Calculations on titanium tritelluride (P21/m) (pressurized to 8 GPa) with r2SCAN-L yield a density of states within about 0.2 eV of the Fermi level of 0.360 states/eV per atom. Calculations on CaRuPtSi2 (I-4m2) with LDA yield a density of states within about 0.2 eV of the Fermi level of 0.313 states/eV per atom.